## CrP4 (C2/c), (001) surface plane, 10.6 Å thick film
PBEsol results
surface energy per unit area: 1.05 J m-2

## LiRhS2 (P-3m1), (10-10) surface, 9.3 Å film
LDA results
calculated energy band gap: 0.00 eV